- metal-insulator-metal stack (amorphous HfO₂, Ti₃AlC(001) electrodes), Al atom (bonded to 1 N at 2.07 Å and 5 Ti at 2.65 to 3.00 Å; bonded to the added N; in the electrode's outer plane) at interstitial N (0.3 Å outside the electrode's outer plane) in a stack: LAK ΔSCF on r2SCAN geometries (remark: atoms' shifts narrowly missed their lab check; one small model of the interface; the stack's own moments are left out) Al 2p core-electron binding energy (CEBE) from the Fermi level, with one-line calibration to experiment 72.22 eV